{"compound": "clean W(100) surface", "system": "one impact of a neutral 8 eV He atom, perpendicular impact on a slab at 0 K, lateral offsets of 1.41 and 1.74 Å from two uppermost W atoms, depth positive below the highest host atom and negative above", "method": "r2SCAN molecular dynamics", "remark": "one trajectory, not a mean", "projectile depth d(t = 24.2 fs) [angstrom]": 0.12, "projectile depth d(t = 27.3 fs) [angstrom]": -0.07, "projectile depth d(t = 36.1 fs) [angstrom]": -1.18, "projectile depth d(t = 39.7 fs) [angstrom]": -1.75, "projectile depth d(t = 43.2 fs) [angstrom]": -2.32, "projectile depth d(t = 50 fs) [angstrom]": -3.46}
{"compound": "Si(100)-(2×1), with one Br on each dimer atom", "system": "one impact of a neutral 35 eV Ar atom, incident along the normal, aimed at a point 0.1 Å from the highest Si atom, on a line that passes 0.77 Å from Br 2.1 Å above the top and 0.10 Å from Si at the top, slab at 0 K, depths below the host's highest atom, negative above it", "method": "r2SCAN molecular dynamics", "remark": "one trajectory, not a mean", "projectile depth d(t = 32.4 fs) [angstrom]": -2.93, "projectile depth d(t = 41 fs) [angstrom]": -2.85, "projectile depth d(t = 69.5 fs) [angstrom]": -3.53, "projectile depth d(t = 82.8 fs) [angstrom]": -4.03, "projectile depth d(t = 95.6 fs) [angstrom]": -4.51, "projectile depth d(t = 122.6 fs) [angstrom]": -5.53}